Computed values

Compound  Symmetry  Functional  Remark  Hole mass (harmonic mean over directions) [m_e]
IrKS<sub>2</sub>  No. 164  optB88-vdW  -  0.954
HgCsFCl<sub>2</sub>  No. 11  sX-LDA  doubtful  3.562
In<sub>2</sub>Al<sub>4</sub>N<sub>5</sub>As  No. 1  GGA-PBEsol  doubtful  0.730
Cd3ZnS2Te2  P3m1  r2SCAN+SOC  doubtful: the gap is so narrow that the bands may be inverted  0.248